Calculated properties

Q: What does MACE-MPA-0 (machine-learned potential) give for Ga2ZnIr2Co2Fe [Imma, No. 74]?
A: The formation enthalpy is -0.24 eV atom⁻¹.

Q: What does optB88-vdW give for Ta2IrAl3 [P63/mmc] (remark: doubtful: it includes the strain energy of another functional's geometry)?
A: The formation enthalpy is -0.54 eV atom⁻¹.

Task: estimate the r2SCAN+D3(BJ)-ATM result for InAlCu2O4 [R-3m, No. 166].
Answer: formation enthalpy -1.71 eV atom⁻¹

Task: estimate the r2SCAN meta-GGA result for Ga2AgCuTa4 [Pm, No. 6].
Answer: formation enthalpy -0.01 eV atom⁻¹

Task: estimate the DFT (PBEsol) result for SnGeSc4Se8 [R3m, No. 160].
Answer: formation enthalpy -1.21 eV atom⁻¹

Task: estimate the r2SCAN meta-GGA result for ZnAl2SnN4 [I-42m].
Answer: formation enthalpy -0.82 eV atom⁻¹

Task: estimate the HSE06 hybrid DFT result for MgTi2C [R3m].
Answer: formation enthalpy -0.57 eV atom⁻¹

Q: What does HSE06+D3(BJ) give for TiHfSe2Te2 [Cm, No. 8]?
A: The formation enthalpy is -1.14 eV atom⁻¹.